Calculated properties

GaSb (110) surface, otherwise clean, reaction AsH2* → AsH* + H* (decomposition of an adsorbed fragment; the group's H moves to a surface Sb atom that is three or more bonds from its site, and its As atom bonds to a surface Ga atom that is two bonds from its site) at two bonded surface atoms (Ga-AsH2 and Sb-H), A = 1.58 nm² per surface cell
functional: r²SCAN+rVV10
remark: the surface rearranged as it relaxed
TS distance between the H and Sb atoms that become bonded: 1.82 Å
TS distance between the As and Ga atoms that become bonded: 2.40 Å
d(As–H) at the TS (bond cleaved): 2.13 Å
lower bound on the imaginary frequency of the transition state: 429 cm⁻¹